Relaxed structures from a DFT study of Cl on S's site at the Zn core of the 30° Shockley partial in ZnS (F-43m)

They can include metastable forms and reference structures, such as a clean host or a free molecule. Learned potentials proposed many of the starting structures, and made any amorphous part.

The defect in the perfect supercell (ClS287Zn288, charge -1), relaxed in r2SCAN:
576
Lattice="19.8046 -18.672 0 19.8046 18.672 0 0 0 15.2456" pbc="T T T"
S 19.827 -16.323 0.008
Zn 22.021 -15.553 0.006
S 15.413 -13.196 0.008
S 22.012 -13.22 0.002
Zn 17.613 -12.434 0.004
Zn 24.211 -12.445 0
S 11.001 -10.109 0.006
S 17.607 -10.1 0.002
Zn 13.202 -9.334 0.004
Zn 19.809 -9.329 -0.001
S 13.202 -6.999 0.003
Zn 8.8 -6.225 0.006
Zn 15.403 -6.223 0
S 8.805 -3.891 0.005
Zn 4.409 -3.112 0.008
Zn 11.004 -3.114 0.001
S 4.413 -0.778 0.007
S 11.008 -0.781 0
S 37.452 -0.761 0.011
S 30.827 -0.712 0.003
Zn 0.027 0.013 0.015
Zn 6.61 -0.002 0.003
S 6.609 2.33 0.001
S 33.026 2.399 0.015
Zn 8.81 3.105 -0.001
Zn 35.227 3.139 0.009
S 22.005 5.448 0.001
S 28.608 5.446 0.002
Zn 24.207 6.223 0.002
Zn 30.808 6.226 0.005
S 17.603 8.558 0.003
S 24.204 8.559 0.008
Zn 19.8 9.343 0.008
Zn 26.404 9.336 0.007
S 19.804 11.675 0.018
S 26.405 11.671 0.009
Zn 15.432 12.464 0.012
Zn 22.001 12.454 0.014
S 22.017 14.787 0.013
S 35.394 -3.918 0.127
Zn 17.718 15.569 0.055
Zn 27.563 -3.15 1.789
Zn 18.71 -15.558 1.91
S 18.709 -13.221 1.909
S 25.314 -13.224 1.904
Zn 14.303 -12.441 1.913
Zn 20.909 -12.445 1.907
S 14.303 -10.105 1.911
S 20.905 -10.111 1.905
S 27.51 -10.115 1.897
Zn 9.9 -9.335 1.911
Zn 16.504 -9.332 1.908
Zn 23.107 -9.331 1.902
Zn 29.71 -9.322 1.892
S 9.9 -7 1.912
S 16.503 -6.998 1.906
S 23.104 -7 1.899
S 29.707 -7.001 1.88
Zn 12.101 -6.225 1.909
Zn 18.705 -6.222 1.902
Zn 25.31 -6.214 1.887
Zn 31.9 -6.2 1.888
S 5.508 -3.889 1.917
S 12.103 -3.89 1.907
S 18.703 -3.888 1.899
S 25.317 -3.886 1.886
S 31.955 -3.9 1.939
Zn 7.706 -3.113 1.911
Zn 14.303 -3.113 1.903
Zn 20.906 -3.11 1.894
S 1.127 -0.77 1.922
S 7.71 -0.779 1.91
S 14.307 -0.78 1.902
S 20.907 -0.775 1.896
S 27.511 -0.792 1.891
S 34.124 -0.783 1.895
Zn 3.319 0.007 1.915
Zn 9.909 -0.002 1.906
Zn 16.508 -0.001 1.899
Zn 23.114 -0.001 1.889
Zn 29.71 -0.005 1.889
Zn 36.312 -0.006 1.905
S 3.316 2.34 1.912
S 9.91 2.329 1.906
S 16.508 2.332 1.9
S 23.108 2.336 1.899
S 29.706 2.347 1.913
S 36.32 2.338 1.911
Zn 5.513 3.116 1.907
Zn 12.11 3.107 1.903
Zn 18.709 3.114 1.899
Zn 25.314 3.108 1.897
Zn 31.905 3.123 1.915
S 12.109 5.437 1.905
S 18.706 5.447 1.904
S 25.306 5.447 1.907
S 31.906 5.463 1.916
Zn 7.709 6.228 1.9
Zn 14.307 6.223 1.9
Zn 20.906 6.228 1.906
Zn 27.508 6.222 1.906
S 14.307 8.552 1.9
S 20.903 8.561 1.914
S 27.504 8.559 1.912
Zn 16.509 9.333 1.918
Zn 23.102 9.339 1.913
S 16.511 11.655 1.932
S 23.104 11.673 1.92
Zn 25.303 12.449 1.916
Zn 18.703 12.455 1.929
Zn 20.956 15.567 1.942
Zn 34.166 -3.15 1.951
S 18.779 14.784 1.975
S 19.813 -16.334 3.818
Zn 22.011 -15.558 3.815
S 15.404 -13.226 3.815
S 22.011 -13.223 3.812
Zn 17.604 -12.449 3.814
Zn 24.211 -12.444 3.809
S 10.999 -10.107 3.818
S 17.603 -10.113 3.813
S 24.209 -10.111 3.806
Zn 13.2 -9.335 3.816
Zn 19.804 -9.335 3.81
Zn 26.412 -9.327 3.801
S 13.201 -7 3.814
S 19.803 -7.001 3.808
S 26.41 -6.998 3.796
Zn 8.799 -6.223 3.818
Zn 15.402 -6.224 3.811
Zn 22.006 -6.22 3.802
Zn 28.62 -6.211 3.784
S 8.804 -3.889 3.818
S 15.401 -3.89 3.808
S 22.004 -3.887 3.797
S 28.602 -3.884 3.773
Zn 4.421 -3.11 3.831
Zn 11.004 -3.113 3.813
Zn 17.601 -3.112 3.802
Zn 24.214 -3.113 3.778
Zn 30.807 -3.114 3.771
S 4.416 -0.776 3.822
S 11.009 -0.78 3.812
S 17.607 -0.779 3.803
S 24.205 -0.776 3.798
S 30.81 -0.774 3.804
S 37.421 -0.774 3.821
Zn 0.006 0.001 3.82
Zn 6.612 0.003 3.816
Zn 13.209 -0.002 3.809
Zn 19.808 0.003 3.8
Zn 26.415 -0.01 3.783
Zn 33.018 -0.015 3.791
S 6.612 2.336 3.814
S 13.21 2.33 3.809
S 19.807 2.337 3.805
S 26.406 2.333 3.805
S 33.011 2.331 3.814
Zn 8.81 3.115 3.81
Zn 15.41 3.111 3.805
Zn 22.009 3.115 3.803
Zn 28.606 3.116 3.809
Zn 35.209 3.106 3.812
S 8.808 5.446 3.808
S 15.409 5.442 3.805
S 22.005 5.449 3.812
S 28.603 5.454 3.817
Zn 11.008 6.23 3.806
Zn 17.608 6.224 3.814
Zn 24.206 6.226 3.811
Zn 30.804 6.229 3.819
S 11.005 8.558 3.801
S 17.608 8.553 3.825
S 24.203 8.561 3.819
Zn 13.207 9.34 3.805
Zn 19.805 9.339 3.824
Zn 26.404 9.336 3.817
S 13.211 11.663 3.795
S 19.808 11.67 3.837
S 26.404 11.671 3.822
Zn 22.005 12.449 3.831
Zn 15.408 12.453 3.832
S 35.249 -3.893 3.888
S 22.035 14.782 3.851
Zn 17.63 15.562 3.852
Zn 18.704 -15.563 5.722
S 18.706 -13.226 5.72
S 25.311 -13.225 5.715
Zn 14.301 -12.453 5.72
Zn 20.906 -12.449 5.717
S 14.3 -10.115 5.72
S 20.905 -10.114 5.715
S 27.509 -10.113 5.709
Zn 9.898 -9.334 5.722
Zn 16.501 -9.339 5.717
Zn 23.107 -9.334 5.711
Zn 29.711 -9.328 5.706
S 9.9 -6.999 5.723
S 16.5 -7.004 5.715
S 23.104 -7.001 5.708
S 29.708 -6.999 5.702
Zn 12.101 -6.225 5.72
Zn 18.701 -6.225 5.711
Zn 25.309 -6.221 5.698
Zn 31.913 -6.221 5.696
S 5.51 -3.891 5.739
S 12.104 -3.891 5.718
S 18.695 -3.891 5.707
S 25.296 -3.888 5.693
S 31.913 -3.891 5.689
Zn 7.707 -3.112 5.727
Zn 14.304 -3.114 5.714
Zn 20.895 -3.11 5.694
Zn 27.503 -3.113 5.666
S 1.108 -0.776 5.728
S 7.711 -0.779 5.721
S 14.309 -0.781 5.713
S 20.903 -0.776 5.705
S 27.504 -0.775 5.699
S 34.109 -0.778 5.718
Zn 3.305 0 5.724
Zn 9.91 0 5.717
Zn 16.51 -0.003 5.71
Zn 23.107 0.002 5.699
Zn 29.709 0 5.7
Zn 36.309 -0.006 5.724
S 3.307 2.335 5.721
S 9.91 2.333 5.715
S 16.511 2.329 5.709
S 23.104 2.337 5.71
S 29.705 2.339 5.715
S 36.31 2.334 5.723
Zn 5.506 3.114 5.718
Zn 12.109 3.112 5.713
Zn 18.71 3.114 5.713
Zn 25.307 3.112 5.707
Zn 31.909 3.105 5.716
S 12.108 5.444 5.711
S 18.707 5.447 5.72
S 25.303 5.448 5.718
S 31.905 5.446 5.72
Zn 7.706 6.229 5.712
Zn 14.308 6.223 5.71
Zn 20.907 6.227 5.72
Zn 27.504 6.226 5.721
S 14.308 8.552 5.709
S 20.904 8.56 5.731
S 27.503 8.562 5.724
Zn 16.505 9.342 5.728
Zn 23.104 9.337 5.728
S 16.505 11.671 5.746
S 23.105 11.67 5.738
Zn 25.304 12.447 5.73
Zn 18.702 12.452 5.742
Zn 20.91 15.561 5.746
Zn 34.113 -3.115 5.767
S 18.716 14.784 5.768
S 19.806 -16.338 7.629
Zn 22.005 -15.562 7.626
S 15.402 -13.227 7.627
S 22.007 -13.227 7.623
Zn 17.602 -12.453 7.625
Zn 24.207 -12.448 7.62
S 10.999 -10.111 7.626
S 17.6 -10.116 7.623
S 24.205 -10.115 7.617
Zn 13.2 -9.337 7.625
Zn 19.801 -9.339 7.619
Zn 26.408 -9.333 7.614
S 13.201 -7.002 7.624
S 19.797 -7.005 7.616
S 26.401 -7.001 7.61
Zn 8.801 -6.225 7.63
Zn 15.401 -6.226 7.621
Zn 21.999 -6.226 7.61
Zn 28.605 -6.216 7.605
S 8.808 -3.891 7.63
S 15.402 -3.892 7.62
S 21.978 -3.892 7.602
S 28.587 -3.884 7.584
Zn 4.394 -3.114 7.64
Zn 11.007 -3.114 7.625
Zn 17.604 -3.113 7.616
Zn 24.173 -3.108 7.579
Zn 30.796 -3.11 7.555
S 4.409 -0.78 7.628
S 11.009 -0.781 7.622
S 17.606 -0.78 7.616
S 24.2 -0.774 7.605
S 30.801 -0.774 7.614
S 37.409 -0.777 7.635
Zn 6.606 -0.002 7.625
Zn 13.209 -0.004 7.619
Zn 19.808 -0.001 7.614
Zn 26.406 0.005 7.6
Zn 33.008 -0.008 7.623
S 6.608 2.332 7.622
S 13.21 2.328 7.616
S 19.807 2.333 7.618
S 26.402 2.34 7.615
S 33.006 2.333 7.625
Zn 8.807 3.112 7.62
Zn 15.412 3.105 7.614
Zn 22.009 3.112 7.618
Zn 28.607 3.11 7.62
Zn 35.206 3.105 7.629
S 8.806 5.444 7.618
S 15.413 5.434 7.61
S 22.006 5.446 7.625
S 28.604 5.448 7.625
Zn 11.007 6.225 7.616
Zn 17.607 6.233 7.625
Zn 24.206 6.222 7.626
Zn 30.804 6.225 7.622
S 11.003 8.556 7.615
S 17.602 8.566 7.638
S 24.205 8.557 7.632
Zn 13.204 9.337 7.61
Zn 19.802 9.344 7.637
Zn 26.404 9.335 7.631
S 13.202 11.665 7.608
S 26.407 11.669 7.634
Zn 21.997 12.45 7.643
Zn 19.801 18.669 7.632
S 35.194 -3.881 7.695
S 19.798 11.676 7.654
Zn 15.4 12.46 7.651
S 21.998 14.783 7.658
Zn 17.591 15.557 7.667
S 31.902 -3.9 9.442
Zn 27.414 -3.104 9.447
Zn 18.703 -15.564 9.537
S 18.703 -13.227 9.532
S 25.308 -13.23 9.525
Zn 20.902 -12.452 9.529
Zn 14.302 -12.447 9.531
S 14.301 -10.11 9.53
S 20.898 -10.118 9.525
S 27.504 -10.119 9.521
Zn 9.9 -9.337 9.533
Zn 16.501 -9.336 9.528
Zn 23.098 -9.339 9.521
S 9.902 -7.002 9.534
S 16.5 -7.001 9.527
S 23.089 -7.008 9.517
S 29.693 -7.007 9.517
Zn 12.102 -6.226 9.531
Zn 18.702 -6.225 9.523
Zn 25.292 -6.23 9.514
Zn 31.891 -6.233 9.512
S 5.507 -3.893 9.538
S 12.105 -3.892 9.53
S 18.699 -3.891 9.522
S 25.236 -3.897 9.486
Zn 7.705 -3.115 9.534
Zn 14.306 -3.114 9.526
Zn 20.901 -3.112 9.518
S 1.108 -0.781 9.532
S 7.708 -0.782 9.53
S 14.308 -0.781 9.525
S 20.905 -0.778 9.519
S 27.499 -0.77 9.506
S 34.108 -0.777 9.529
Zn 3.304 -0.005 9.532
Zn 9.907 -0.006 9.527
Zn 16.509 -0.003 9.523
Zn 23.11 -0.002 9.518
Zn 29.711 0.002 9.528
Zn 36.307 -0.002 9.546
S 3.307 2.331 9.529
S 9.908 2.326 9.523
S 16.509 2.33 9.523
S 23.106 2.334 9.523
S 29.705 2.337 9.526
S 36.308 2.337 9.538
Zn 5.505 3.109 9.527
Zn 12.108 3.103 9.521
Zn 18.709 3.112 9.524
Zn 25.31 3.109 9.527
Zn 31.906 3.12 9.527
S 12.108 5.432 9.517
S 18.706 5.445 9.528
S 25.305 5.446 9.531
S 31.904 5.456 9.528
Zn 7.704 6.222 9.524
Zn 14.312 6.204 9.514
Zn 20.906 6.225 9.531
Zn 27.506 6.222 9.532
S 14.316 8.529 9.5
S 20.905 8.558 9.539
S 27.505 8.558 9.535
Zn 9.902 9.333 9.524
Zn 23.104 9.335 9.538
Zn 16.498 9.363 9.543
S 23.106 11.668 9.543
Zn 25.304 12.446 9.539
Zn 34.11 -3.116 9.644
S 16.48 11.697 9.575
Zn 18.682 12.463 9.556
S 18.66 14.794 9.596
Zn 20.867 15.556 9.56
Zn 30.585 -3.078 11.133
S 28.445 -3.897 11.349
S 19.816 -16.337 11.438
Zn 22.012 -15.563 11.435
S 15.403 -13.214 11.437
S 22.007 -13.228 11.433
Zn 24.206 -12.453 11.43
Zn 17.604 -12.443 11.437
S 11.001 -10.109 11.438
S 17.602 -10.108 11.434
S 24.194 -10.122 11.426
Zn 13.202 -9.335 11.437
Zn 19.803 -9.334 11.432
Zn 26.394 -9.342 11.424
S 13.202 -7 11.436
S 19.799 -7 11.429
S 26.379 -7.014 11.419
Zn 8.801 -6.226 11.44
Zn 15.403 -6.224 11.433
Zn 22.002 -6.223 11.427
Zn 28.589 -6.229 11.425
S 8.806 -3.892 11.439
S 15.403 -3.89 11.432
S 21.994 -3.89 11.424
Zn 4.403 -3.114 11.441
Zn 11.005 -3.115 11.435
Zn 17.605 -3.113 11.429
Zn 24.202 -3.114 11.427
S 4.408 -0.781 11.438
S 11.008 -0.782 11.433
S 17.607 -0.779 11.428
S 24.205 -0.779 11.422
S 30.82 -0.797 11.43
S 37.43 -0.776 11.438
Zn 0.011 -0.006 11.439
Zn 6.606 -0.006 11.435
Zn 13.208 -0.004 11.43
Zn 19.81 0 11.427
Zn 26.415 -0.011 11.431
Zn 33.037 0.012 11.441
S 6.606 2.326 11.433
S 13.208 2.327 11.429
S 19.807 2.334 11.429
S 26.408 2.331 11.429
S 33.001 2.358 11.43
Zn 8.806 3.099 11.429
Zn 15.409 3.108 11.429
Zn 22.01 3.111 11.431
Zn 28.61 3.11 11.438
Zn 35.207 3.117 11.446
S 8.801 5.429 11.427
S 15.407 5.439 11.429
S 22.006 5.446 11.436
S 28.606 5.449 11.436
Zn 11.004 6.201 11.423
Zn 17.605 6.227 11.432
Zn 24.207 6.222 11.438
Zn 30.806 6.226 11.438
S 10.999 8.526 11.423
S 17.604 8.558 11.438
S 24.205 8.557 11.444
Zn 13.215 9.275 11.402
Zn 19.802 9.342 11.443
Zn 26.405 9.334 11.442
S 13.22 11.595 11.377
S 26.406 11.669 11.444
Zn 22 12.447 11.448
S 22.012 14.78 11.444
S 19.802 11.672 11.451
Zn 15.373 12.535 11.488
Zn 17.48 15.553 11.509
S 35.063 -3.823 11.642
Cl 31.349 -4.349 12.914
Zn 18.746 -15.52 13.345
S 18.723 -13.192 13.342
S 25.292 -13.247 13.338
Zn 14.304 -12.442 13.345
Zn 20.922 -12.432 13.34
S 27.457 -10.17 13.331
S 14.303 -10.105 13.343
S 20.908 -10.102 13.338
Zn 9.901 -9.336 13.345
Zn 16.504 -9.333 13.341
Zn 23.109 -9.329 13.336
S 29.592 -7.137 13.334
S 9.901 -7.001 13.346
S 16.502 -6.998 13.339
S 23.099 -7 13.332
Zn 31.826 -6.584 13.276
Zn 12.102 -6.225 13.343
Zn 18.704 -6.222 13.336
Zn 25.304 -6.218 13.337
S 5.506 -3.891 13.347
S 12.104 -3.891 13.341
S 18.702 -3.888 13.335
S 25.296 -3.89 13.324
Zn 7.705 -3.115 13.344
Zn 14.305 -3.114 13.338
Zn 20.905 -3.112 13.332
S 1.115 -0.775 13.348
S 7.708 -0.781 13.342
S 14.307 -0.78 13.336
S 20.908 -0.777 13.332
S 27.51 -0.791 13.325
S 34.22 -0.583 13.321
Zn 3.309 -0.004 13.346
Zn 9.908 -0.005 13.339
Zn 16.509 -0.002 13.334
Zn 23.115 -0.003 13.332
Zn 36.399 0.085 13.34
S 3.305 2.329 13.343
S 9.908 2.326 13.337
S 16.508 2.331 13.334
S 23.108 2.334 13.335
S 29.712 2.332 13.331
S 36.358 2.414 13.349
Zn 5.502 3.097 13.34
Zn 12.108 3.104 13.335
Zn 18.708 3.113 13.335
Zn 25.314 3.107 13.337
Zn 31.91 3.118 13.347
S 12.106 5.434 13.334
S 18.705 5.446 13.338
S 25.307 5.445 13.342
S 31.907 5.459 13.343
Zn 7.688 6.183 13.335
Zn 14.306 6.217 13.336
Zn 20.905 6.227 13.341
Zn 27.509 6.221 13.344
S 14.304 8.546 13.335
S 20.903 8.56 13.349
S 27.506 8.558 13.347
Zn 9.85 9.234 13.334
Zn 16.501 9.342 13.341
Zn 23.103 9.338 13.349
S 16.506 11.668 13.346
Zn 25.303 12.447 13.349
S 18.723 14.788 13.35
Zn 20.912 15.563 13.346
Zn 27.535 -3.148 13.396
Zn 29.715 -0.021 13.355
S 23.104 11.671 13.354
Zn 18.699 12.459 13.359
Zn 33.917 -2.902 13.794
Zn 31.914 -2.836 15.045
S 24.202 -10.115 15.243
Zn 26.404 -9.329 15.241
S 19.804 -6.996 15.243
S 26.401 -7.007 15.235
Zn 22.007 -6.219 15.24
Zn 28.595 -6.141 15.232
S 15.403 -3.889 15.244
S 22.002 -3.887 15.236
S 28.718 -3.866 15.205
Zn 17.605 -3.112 15.24
Zn 24.214 -3.118 15.233
S 17.607 -0.778 15.239
S 24.212 -0.778 15.234
Zn 13.208 -0.003 15.242
Zn 19.81 0.001 15.237
Zn 26.428 -0.011 15.233
Zn 33.03 0.058 15.217
S 13.208 2.329 15.242
S 19.807 2.335 15.24
S 26.412 2.332 15.24
Zn 15.409 3.109 15.24
Zn 22.01 3.113 15.24
Zn 28.619 3.103 15.242
S 8.807 5.435 15.242
S 15.408 5.44 15.241
Zn 11.01 6.212 15.244
Zn 17.606 6.228 15.244
S 11.007 8.539 15.24
Zn 13.208 9.339 15.244
S 13.207 11.678 15.219
